Calculated properties

compound  space group  functional  volume magnetization μ_0M [T]  spin polarization P at the Fermi energy [%]
Ti12NiZn3  P4/mmm  DFT (r2SCAN)  0.11  -5
Mn3Pt12Al  P4/mmm  DFT (r2SCAN)  0.68  20